Calculated properties

## Mo3Nb7 (space group C2/m)
HSE results
enthalpy of formation: -0.07 eV per atom

## GaAl4P5 (space group I-4m2)
MACE-MPA-0 (machine-learned potential) results
remark: without LO-TO splitting
maximum zone-center phonon frequency (no LO-TO splitting): 456 cm⁻¹

## TiZnCd2 (space group P4/mmm), on the lattice of TiZnIn2
r²SCAN results
remark: doubtful: differences from other cells or methods may come from unequal k-meshes, smearings or other settings
polycrystalline shear modulus in the Voigt-Reuss-Hill approximation: 33.77 GPa
Young's modulus (Voigt–Reuss–Hill average): 87.82 GPa
elastic stiffness constant C11: 96.78 GPa
elastic stiffness constant C12: 62.33 GPa
elastic stiffness constant C13: 61.30 GPa
elastic stiffness constant C33: 96.84 GPa

## HfTiAu8Zn6 (space group Cmmm), uniaxial strain ∥ [100]: -1.2%
GGA-PBEsol results
V/N: 15.9 Å3/atom

## Ca2Ti2O5 (space group P4/mmm)
OFR2 results
calculated E_gap: 0.00 eV

## SrBaHfVO6 (space group F-43m), nonmagnetic calculation
r²SCAN results
D(E) averaged from about 0.4 eV below to about 0.4 eV above EF: 0.396 states/eV per atom

## CuCrTe2 (space group R-3m), pressurized to 8 GPa
r²SCAN results
remark: doubtful: it relaxed to a cell whose proportions differ from the given one's by over 8%
magnetization M: 0.75 Bohr magnetons per atom

## NiPd2In3 (space group P3m1)
PBEsol+DMFT results
maximum PM-phase persistent d-shell moment: 0.217 μ_B
max. instantaneous d moment: 0.985 μ_B
quasiparticle mass renormalization: 1.399